First-principles data

Calculations on Sr2NpPuN4 (P2/m) with r2SCAN meta-GGA yield a formation energy of -1.3 eV/atom.

With r2SCAN+rVV10, we obtain for BaP₂ (C2/m, no. 12) a formation energy of -0.9 eV/atom.

With r2SCAN+rVV10, we obtain for Sr₃BiP (P2₁/c, no. 14) a formation energy of -1.2 eV/atom.

With r2SCAN meta-GGA, we obtain for Zn₂NBr (Pnma, no. 62) a formation energy of -0.5 eV/atom.

With r2SCAN meta-GGA, we obtain for NdMg₂Ni₉ (R3̄m, no. 166) a formation energy of -0.2 eV/atom.

With r2SCAN meta-GGA, we obtain for BaNbO3 (P63/mmc) a formation energy of -3.0 eV/atom.

With r2SCAN meta-GGA, we obtain for Zr₄C₂BiS (P6̄m2, no. 187) a formation energy of -1.2 eV/atom.

With r2SCAN meta-GGA, we obtain for Sr₃Pt₃Zn₂ (Cmcm, no. 63) a formation energy of -0.8 eV/atom.